[HSE06] diamond cubic Si, In-Fe pair (In_Si–Feᵢ), charge 0, spin 3/2, about C2v symmetry, nucleus: Si with 4 Si at 2.35 to 2.39 Å and 1 Fe at 2.81 Å, 2.81 Å from the atom with the most spin (remark: the isotropic part lacks core polarization): weakest principal silicon-29 hyperfine coupling = -2.56 MHz, ²⁹Si hyperfine parameter A_2 (principal values ordered by magnitude) = -4.67 MHz, ²⁹Si HF tensor principal value A_ii (largest in magnitude) = -5.29 MHz